formula  symmetry  case  functional  remark  isotropic ⁵³Cr hyperfine coupling a [MHz]  axial ⁵³Cr hyperfine coupling b (A∥ = a + 2b) [MHz]
rutile germanium(IV) oxide  -  Cr dopant on a Ge site (Cr_Ge), charge 0, spin 1, about D2h symmetry, nucleus: Cr with 6 O at 1.89 to 1.90 Å, part of the defect and with the most spin  PBEsol on HSE06 geometries  transition-metal guests' couplings missed their lab check; the orbital term is left out, and may be large  26.6  -9.14
ordered Hf₀.₅Zr₀.₅O₂  Pc, No. 7  Cr dopant on a Hf site (Cr_Hf), polar orthorhombic phase, Hf and Zr in alternate (001) planes, charge -2, spin 2, about C1 symmetry, nucleus: Cr with 5 O at 2.05 to 2.28 Å, part of the defect and with the most spin  r2SCAN on HSE06 geometries  transition-metal guests' couplings missed their lab check; the orbital term is left out, and may be large; in a test radical the isotropic part was over 25% off the all-electron value  19.8  -5.80
α-gallium mononitride  -  Cr dopant on a Ga site (Cr_Ga), charge -1, spin 2, about C3v symmetry, nucleus: Cr with 4 N at 2.02 to 2.10 Å, part of the defect and with the most spin  r2SCAN on HSE06 geometries  transition-metal guests' couplings missed their lab check; the orbital term is left out, and may be large; in a test radical the isotropic part was over 25% off the all-electron value  16.1  6.34
sinoite (disilicon dinitride oxide)  -  Cr dopant on a Si site (Cr_Si), charge -2, spin 2, about C1 symmetry, nucleus: Cr with 1 O at 1.90 Å and 3 N at 1.97 to 2.10 Å, part of the defect and with the most spin  PBEsol on HSE06 geometries  transition-metal guests' couplings missed their lab check; the orbital term is left out, and may be large  19.6  -4.59